Simulation summary

1. amorphous-phase As2Se3, one NH3 molecule, diffusion bottleneck in a single cell, its center 2.09 Å from the closest atom of the guest-free glass, closest contact d(N–As) = 2.48 Å: r2SCAN+rVV10 (remark: a learned potential made the glass; a lower path may be missing) length of the hop over the barrier 2.5 Å, largest net move of an atom of the glass in the hop over the barrier 2.2 Å, barrier of that single hop from its shallower side (at coarser settings) 0.16 eV, barrier of that single hop from its deeper side (at coarser settings) 0.29 eV
2. densified vitreous SiO2, one HF molecule, at one cell's bottleneck, in a ring of 9 Si and 9 O atoms, centred 1.9 Å from the nearest atom of the undisturbed glass, closest contact H to O 1.55 Å: r2SCAN+rVV10 (remark: the glass is a bond-switching model; a lower path may be missing) length of the hop over the barrier 4.2 Å, largest net move of an atom of the glass in the hop over the barrier 0.4 Å, barrier of that single hop from its shallower side (at coarser settings) 0.41 eV, barrier of that single hop from its deeper side (at coarser settings) 0.71 eV